DFT results

Cs2ErGaBr6 (P21/c) was studied in HSE06, on r2SCAN+rVV10's cells (remark: 4f levels left out), where its HSE06 band gap volume deformation potential equals 4.47 eV and its HSE06 gap pressure coefficient ∂Eg/∂p equals -226.9 meV per GPa.